Computed values

compound	symmetry	case	theory	remark	result
AgCu2Sn	Pmmn	(100) surface, 6.6 Å film	PW91	doubtful: it includes the strain energy of another functional's geometry	surface energy 0.8 J/m²
monoclinic ordered In0.125Ga0.375Al0.5	Pm	-	DFT (LDA)	doubtful: it includes the strain energy of another functional's geometry	energy of formation 0.1 eV per atom
zircon-type HfSiO4	-	(110) surface plane, 11.7 Å thick film	DFT-r2SCAN	-	ionization potential 8.2 eV
Sc2InAl3N6	P31m	O substituting for N (next to 3 Al and 1 In), 1 in 18	DFT-PBEsol	-	substitution energy -1.3 eV